{"compound": "InAuSb2", "space_group": "Pmm2", "method": "PET-OMAD-S (machine-learned potential)", "remark": "doubtful: the cells may differ in a second way, such as a distortion that only some of them made, so their differences needn't come from the stated change", "lowest optical phonon at the zone centre (negative if imaginary) [cm⁻¹]": 38.12}